DFT results

We ran LAK on Ni<sub>5</sub>Sb<sub>2</sub> [C2/m] (r2SCAN-relaxed structure, b < c < a) and found that its ρ<sub>0λ</sub> from the directionally averaged conductivity in the constant-mean-free-path approximation is 10.0 ×10⁻¹⁶ Ω m².
When BaRu<sub>4</sub>Sb<sub>12</sub> [Im-3] (r2SCAN-relaxed structure) is calculated with PBEsol, the ρ₀λ figure of merit in the constant-mean-free-path approximation is 54.0 ×10⁻¹⁶ Ω m².
When Mg2Ir5GeB2 [P4/mbm] (r2SCAN structure) is calculated with LAK, the a-axis ρ₀λ figure of merit in the constant-mean-free-path approximation is 37.8 ×10⁻¹⁶ Ω m², the product of bulk resistivity and electron mean free path for current along c, with constant mean free path is 16.8 ×10⁻¹⁶ Ω m² and the ρ<sub>0λ</sub> from the directionally averaged conductivity in the constant-mean-free-path approximation is 26.7 ×10⁻¹⁶ Ω m².
When Ca<sub>2</sub>MgPt<sub>2</sub> [Immm] (crystal structure from r²SCAN, cell edges a, b, c in order of increasing length) is calculated with HSE06, the a-axis ρ₀λ figure of merit in the constant-mean-free-path approximation is 13.3 ×10⁻¹⁶ Ω m², the resistivity–mean free path product for transport along b, constant-λ approximation is 13.4 ×10⁻¹⁶ Ω m², the product of bulk resistivity and electron mean free path for current along c, with constant mean free path is 19.1 ×10⁻¹⁶ Ω m² and the ρ<sub>0λ</sub> from the directionally averaged conductivity in the constant-mean-free-path approximation is 14.8 ×10⁻¹⁶ Ω m².
When IrTe<sub>2</sub> [C2/m] (r2SCAN-relaxed structure, b < c < a) is calculated with LAK, the ρ<sub>0λ</sub> from the directionally averaged conductivity in the constant-mean-free-path approximation is 57.8 ×10⁻¹⁶ Ω m².
We ran r2SCAN on Ni3Pb2S2 [R-3m] (r2SCAN structure) and found that its a-axis ρ₀λ figure of merit in the constant-mean-free-path approximation is 31.4 ×10⁻¹⁶ Ω m², its product of bulk resistivity and electron mean free path for current along c, with constant mean free path is 41.9 ×10⁻¹⁶ Ω m² and its ρ<sub>0λ</sub> from the directionally averaged conductivity in the constant-mean-free-path approximation is 34.2 ×10⁻¹⁶ Ω m².
When δ-Al<sub>3</sub>Ni<sub>2</sub> is calculated with PBEsol (remark: not checked against measurements), the a-axis ρ₀λ figure of merit in the constant-mean-free-path approximation is 11.8 ×10⁻¹⁶ Ω m², the product of bulk resistivity and electron mean free path for current along c, with constant mean free path is 18.7 ×10⁻¹⁶ Ω m² and the directionally averaged resistivity–mean free path product, constant-λ approximation is 13.5 ×10⁻¹⁶ Ω m².
When B<sub>2</sub>Mo<sub>3</sub> [P4/mbm] (r2SCAN-relaxed structure) is calculated with PBEsol, the a-axis ρ₀λ figure of merit in the constant-mean-free-path approximation is 8.12 ×10⁻¹⁶ Ω m², the product of bulk resistivity and electron mean free path for current along c, with constant mean free path is 11.0 ×10⁻¹⁶ Ω m² and the ρ<sub>0λ</sub> from the directionally averaged conductivity in the constant-mean-free-path approximation is 8.90 ×10⁻¹⁶ Ω m².
We ran PBEsol on Al<sub>3</sub>Zr<sub>4</sub> [P6/mmm] (remark: not checked against measurements) and found that its a-axis ρ₀λ figure of merit in the constant-mean-free-path approximation is 18.9 ×10⁻¹⁶ Ω m², its product of bulk resistivity and electron mean free path for current along c, with constant mean free path is 11.3 ×10⁻¹⁶ Ω m² and its directionally averaged resistivity–mean free path product, constant-λ approximation is 15.4 ×10⁻¹⁶ Ω m².
We ran HSE06 on MnP-type PdSn (r2SCAN-relaxed structure, b < a < c) and found that its a-axis ρ₀λ figure of merit in the constant-mean-free-path approximation is 15.2 ×10⁻¹⁶ Ω m², its resistivity–mean free path product for transport along b, constant-λ approximation is 15.1 ×10⁻¹⁶ Ω m², its product of bulk resistivity and electron mean free path for current along c, with constant mean free path is 20.4 ×10⁻¹⁶ Ω m² and its ρ<sub>0λ</sub> from the directionally averaged conductivity in the constant-mean-free-path approximation is 16.6 ×10⁻¹⁶ Ω m².
When NbRh<sub>3</sub> [P6<sub>3</sub>/mmc] is calculated with HSE06 (remark: not checked against measurements), the a-axis ρ₀λ figure of merit in the constant-mean-free-path approximation is 10.4 ×10⁻¹⁶ Ω m², the product of bulk resistivity and electron mean free path for current along c, with constant mean free path is 8.15 ×10⁻¹⁶ Ω m² and the directionally averaged resistivity–mean free path product, constant-λ approximation is 9.53 ×10⁻¹⁶ Ω m².
We ran r2SCAN on Ga<sub>2</sub>Ni<sub>6</sub>Y<sub>3</sub> [Im-3m] (r2SCAN-relaxed structure) and found that its ρ₀λ figure of merit in the constant-mean-free-path approximation is 25.1 ×10⁻¹⁶ Ω m².